DFT results

Q: What does DFT (r2SCAN) give for a neutral Sn vacancy in Ni3Sn4 (R-3m) (site 6c at 0 0 0.2, Sn-rich)?
A: The E_f (unrelaxed) is 1.82 eV and the change in total magnetic moment is 0.0 Bohr magnetons.